Compound  Symmetry  System  Functional  Result  observed
AuOCl  No. 148  -  G₀W₀@r²SCAN (with r²SCAN's spin-orbit coupling added)  computed lowest direct G₀W₀ quasiparticle gap including SOC 2.87 eV; lowest direct bandgap relative to the fundamental bandgap (one-shot GW with spin-orbit interaction) 0.20 eV  -
Y6C2N  No. 12  -  r²SCAN+rVV10  maximum local moment m_max 0.04 Bohr magnetons; magnetisation μ_0M 0.06 T; magnitude of the spin polarization at the Fermi level 5 %  -
alpha-BaZr(PO4)2  -  -  r²SCAN  computed VBM–CBM gap 4.95 eV  -
β-Al2TiO5  -  -  HSE06 with spin-orbit coupling where it matters, over all directions  conduction-band effective mass 2.70 m0  -
cubic TiS2  Fd-3m  -  r²SCANh  computed minimum vertical gap between the valence and conduction bands 0.27 eV; calculated density 3.15 g/cm³; energy relative to competing phases 19 meV atom⁻¹  TiS2 (C6, P-3m1): density = 3.27 g/cm³
CaPd2In7  I4/mmm  -  r²SCAN  K_0 65 GPa  -
A15 Nb3Pt  Pm-3n  (111) surface  r²SCAN  E_surf 2.57 J m⁻²  -
Cu2AlBS4  No. 82  -  r²SCAN  donor level depth E_C − E_D (hydrogenic model) 95.0 meV; donor Bohr radius 8.8 Å; total (electronic + ionic) dielectric constant ε_0 for screening of a point charge 8.5  -